DFT results

crystal & space group & case & functional & remark & result \\
\hline
gaseous CF3SF5 & - & name: trifluoromethylsulfur pentafluoride & ωB97X-D3(BJ) & - & zero-point vibrational energy 0.903 eV \\
otherwise hydrogen-covered silicon (110) surface & - & reaction In(CH3)3(g) → In(CH3)2* + CH3* (dissociative adsorption) at two bonded surface atoms (bare Si and bare Si), surface cell area 1.25 nm² & r2SCAN+rVV10 & - & In–Si distance for the bond formed in the reaction, in the product 2.63 Å; C–Si distance for the bond formed in the reaction, in the product 1.89 Å \\
ZrN & Fm-3m & free-standing 1.37 nm thick (100) film, 6 atomic layers, 300 K, current along [011] & r²SCAN & not checked against measurements & G_ball/W 16.2 G₀/nm; ballistic electrical conductance divided by cross-section area 0.912 ×10¹⁵ S/m²; ballistic G/A as a fraction of the bulk value 0.808; electrical conductivity normalized to the bulk value for the same constant relaxation time 0.753 \\
D022 Al3Hf & - & - & PBEsol + Boltzmann transport with electron-phonon scattering & the same calculation in r2SCAN missed its lab check & electrical resistivity due to phonon scattering at 295 K, current along a 9.52 μΩ cm; phonon-limited electrical resistivity along c at 295 K 10.2 μΩ cm; phonon-limited electrical resistivity at 295 K from the direction-averaged conductivity 9.73 μΩ cm; electron mean free path λ at 295 K, from the ρλ product and the phonon-limited resistivity 15.6 nm \\
isolated neutral P–Pd atom pair & - & for the lowest-energy unrestricted determinant found & scalar-relativistic r2SCAN & - & S² expectation value at an internuclear distance of 0.25 Å 0.75; S² expectation value at an internuclear distance of 0.3 Å 3.88; S² expectation value at an internuclear distance of 0.35 Å 0.80; S² expectation value at an internuclear distance of 0.4 Å 0.77; S² expectation value at an internuclear distance of 0.45 Å 0.76; S² expectation value at an internuclear distance of 0.5 Å 0.76 \\
amorphous gallium zinc oxide with an atomic Ga:Zn ratio of 2:1 & - & O atom (bonded to 2 Ga and 2 Zn at 1.84 to 2.29 Å), pristine, quenched model 1 & HSE06 on r2SCAN geometries & such values missed their lab check; a learned potential made the glass & C_Q (e²qQ/h) of ¹⁷O -3.53 MHz \\
bare, unpassivated (001) surface of the C54 polymorph of TiSi2 & - & C atom (bonded to O and 2 C, and to Si of the surface) of intact adsorbed acetone, surface coverage 0.64 nm⁻² & RPBE ΔSCF on r2SCAN+rVV10 geometries & its lab check passed, but had no case like this; the thin slab distorts; the surface is metastable, as it has a lower form & EB(C 1s) (EF = 0, calibrated to one experimental line) 285.69 eV \\
an isolated pair of neutral Fe and Ba atoms & - & lowest electronic state found & scalar-relativistic r2SCAN & - & HOMO level at 2.2 Å separation -2.68 eV \\